formula, symmetry, system, functional, remark, result
amorphous SiO2 with 4.1 OH per nm², -, "etch step (*O)3SiF + HBr(g) → (*O)2SiBrF + *OH (HBr breaking the Si-O back bond), at the Si that starts bonded to F at 1.58, O at 1.60, O at 1.61 and O at 1.63 Å, whose 1.63 Å bond breaks, 1.45 nm² cell", HSE06-D3(BJ)//r²SCAN+rVV10 with a ωB97M-V cluster correction, "not checked against measurements; one patch of a glass that a learned potential made; one site of one small amorphous model; the reference surface relaxed to a lower form; the surface is metastable, as it has a lower form", E_ads = E(surface + reactant) − E(surface) − E(reactant) -0.32 eV; reaction energy from separated reactants to product -0.59 eV
Ge(111):H (1 H per top Ge), -, "etch step (*Ge)GeBr3 + H2O(g) → *GeH + GeBr3(OH)(g) (H2O breaking the last Ge-Ge back bond), 1.25 nm² cell", r²SCAN+rVV10, not checked against measurements, E_ads = E(surface + reactant) − E(surface) − E(reactant) -0.28 eV; ΔE_rxn with reactants and products at infinite separation 0.76 eV; relative energy of the adsorbed product state (separated reactants = 0) 0.41 eV; energy required to desorb the volatile reaction product 0.35 eV
otherwise clean GaN(10-10) surface, -, "reaction CH3* + H* → CH4(g) (recombinative desorption) at two bonded surface atoms (In-CH3 and N-H), 1.32 nm² cell", r²SCAN+rVV10, this method missed its lab check on barriers, activation barrier 2.63 eV; barrier for the back reaction of the adsorbed products 1.04 eV
second intermediate in the aqueous cleavage of the B-O bond of BF2-OSi(OH)3 (a cluster model of borosilicate glass) by OH⁻ with N(CH3)4⁺, -, "3 further explicit waters, etchant at 1 mol/L, its parts already together, associative path; at this point: adduct", B3LYP-D4/C-PCM, -, B-O bond distance (bond to the leaving group) 1.677 Å
gaseous RuOBr4, -, name: tetrabromooxoruthenium, binary-encounter-Bethe (BEB) theory on G0W0 levels//ωB97X-D3(BJ), not checked against measurements, Maxwellian-averaged ionization rate coefficient at an electron temperature of 2 eV 7.9e-16 m³/s; Maxwellian-averaged ionization rate coefficient at an electron temperature of 3 eV 6.3e-15 m³/s; Maxwellian-averaged ionization rate coefficient at an electron temperature of 5 eV 3.9e-14 m³/s; Maxwellian-averaged ionization rate coefficient at an electron temperature of 10 eV 1.9e-13 m³/s
ordered Hf0.5Zr0.5O2, #7, "point defect Ag_{Hf}, net spin 1 μB at charge -2 and 0 μB at charge -3", DD-r²SCAN, -, E(2-/3-) - E_VBM 3.16 eV; E_CBM - E(2-/3-) 3.17 eV
cubic gallium(III) arsenide, #216, "B on Ga's site at the As core of the perfect 60° dislocation, Burgers vector 1/2⟨110⟩, line along ⟨110⟩, glide plane (111), core structure: glide set, with a 5/7 ring and a single period, one defect per 16.0 Å of line", dielectric-dependent r²SCAN hybrid on r²SCAN geometries, the same calculation in r2SCAN missed its lab check in Si, "defect–dislocation binding energy for q = 0, positive for attraction 0.65 eV"
"bare Si(100), with buckled dimers (p(2×2))", -, "etch step COF2(g) → COF (on 2 Si) + F (on 1 Si) (COF2 breaking its C-F bond), 1.18 nm² cell", rev-vdW-DF2//r²SCAN+rVV10, not checked against measurements; the path starts from an adduct; the saddle covers only a later part of the step; the saddle covers only part of the step, activation energy of the reverse reaction 1.81 eV